Calculated properties

When KCmNb₆Cl₁₈ [#146] is calculated with r2SCAN+rVV10, the cell volume per atom is 24 Å^3/atom.